DFT results

PdCrSe4 (space group P2/m)
functional: HSE
magnetization M: 0.4 μB per atom